Simulation summary

Task: estimate the optPBE-vdW result for CuAlSeS [Pm, no. 6].
Answer: mixing energy relative to CuAlSe<sub>2</sub> and CuAlS<sub>2</sub> in the P42/m structure 1.274 meV per atom